monoclinic ordered Sn₀.₀₆₂₅Ge₀.₃₇₅Si₀.₅₆₂₅ (Pm), Ga_Si defect (site 1 of 9), sublattice concentration 1/18 by DFT (LDA) -> computed ε(lowest unoccupied) − ε(highest occupied) 0.000 eV
monoclinic ordered Ge₂.₅Si₄.₅C (Cm), Pb_Si defect (site 6 of 9), sublattice concentration 1/27 by SCAN+rVV10 -> computed ε(lowest unoccupied) − ε(highest occupied) 0.000 eV
orthorhombic K₂CdSn (Cmcm), neutral Snᵢ defect, 32-atom host supercell by vdW-DF2 -> computed ε(lowest unoccupied) − ε(highest occupied) 0.037 eV
GeCu2O4 (C2/c), Zn substituting for Ge, 1 in 4 by DFT-HSE06 -> computed ε(lowest unoccupied) − ε(highest occupied) 0.469 eV, net μ_spin per cell 2 Bohr magnetons, maximum local spin moment 0.755 Bohr magnetons
trigonal InGa₅S₆ (P3m1), Cd_In defect, sublattice concentration 1/4 by HSE06+D3(BJ) (remark: doubtful: the k-mesh, or the interpolation on it, may be too coarse) -> computed ε(lowest unoccupied) − ε(highest occupied) 0.044 eV
chalcopyrite silver thiogallate (I4̄2d), Pd_Ag defect, 12.5% Pd doping by DFT-PBEsol -> computed ε(lowest unoccupied) − ε(highest occupied) 0.052 eV
monoclinic Hg₃STe₂ (Cm) by optB86b-vdW -> computed ε(lowest unoccupied) − ε(highest occupied) 0.000 eV
ScSiSe₃, Tl_Si defect in a sheet, sublattice concentration 1/8 by DFT (LDA) -> computed ε(lowest unoccupied) − ε(highest occupied) 0.168 eV
NiAs-type BaO (P63/mmc), Lu substituting for Ba, 6.25% Lu by DFT-HSE06 -> computed ε(lowest unoccupied) − ε(highest occupied) 0.000 eV
hexagonal CsGdS₂ (P6₃/mmc), neutral V_Gd defect, 32-atom host supercell by DFT-PBEsol -> computed ε(lowest unoccupied) − ε(highest occupied) 0.000 eV
trigonal In₂AlPAs₂ (P3m1), Si_As defect (site 3 of 4), sublattice concentration 1/16 by DFT (LDA) (remark: doubtful: the moment doesn't fit the electron count, so bands are partly filled on this k-mesh) -> computed ε(lowest unoccupied) − ε(highest occupied) 0.000 eV
orthorhombic cesium peroxide (CsO) (Cmce), P_O defect, sublattice concentration 1/16 by DFT-PBEsol -> computed ε(lowest unoccupied) − ε(highest occupied) 0.305 eV
B5SbAs4 (R3m), neutral As vacancy (site 2 of 4), 30-atom cell by DFT (LDA) -> computed ε(lowest unoccupied) − ε(highest occupied) 0.000 eV
chalcopyrite copper aluminum diselenide (I4̄2d), Fe_Cu defect, sublattice concentration 1/8 by DFT-HSE06 -> computed ε(lowest unoccupied) − ε(highest occupied) 1.299 eV, net μ_spin per cell 3 Bohr magnetons, maximum local spin moment 2.780 Bohr magnetons
Ge2Sb4S3Te5 (Cm), Br substituting for S (site 1 of 3), 1 in 9 by DFT-HSE06 -> computed ε(lowest unoccupied) − ε(highest occupied) 0.000 eV
rhombohedral WMoS₂Te₂ (R3m), Bi_Mo defect, sublattice concentration 1/4 by DFT-r2SCAN (remark: doubtful: the moment doesn't fit the electron count, so bands are partly filled on this k-mesh) -> computed ε(lowest unoccupied) − ε(highest occupied) 0.000 eV